DFT results

Ir interstitial in a-SiOCN with 11% H, charge state q = -1, electron chemical potential at midgap, average over the cells' most stable sites; DD-PBE0 on r²SCAN geometries (remark: not checked against measurements; the glass is a bond-switching model); solution energy (against a free Ir atom) -3.05 eV
an extra Sr atom in hydrogenated amorphous silicon, with 10% H, charge +2, Fermi level at mid-gap, mean over cells' lowest sites; DD-PBE0 on r²SCAN geometries (remark: not checked against measurements; a learned potential made the glass; the glass settled further in some cells); solution energy (against a free Sr atom) -2.98 eV
Ti2AlN (space group P63/mmc), interstitial F, most stable site, F next to 3 Al and 2 Ti, F taken from HF with release of H2; RPBE on rescaled r²SCAN geometries (remark: not checked against measurements); solution energy (without zero-point energy) 0.66 eV; solution energy (with zero-point energy from r2SCAN) 0.60 eV
RhSi (space group Pnma, #62), Si-site Sn, chemical potentials bounded by the elemental phases or spontaneous vacancy formation, competing compounds not considered; PBEsol on r²SCAN geometries (remark: not checked against measurements); solution energy (Rh-rich, Sn from bulk Sn) -0.20 eV; solution energy (Si-rich, Sn from bulk Sn) 1.57 eV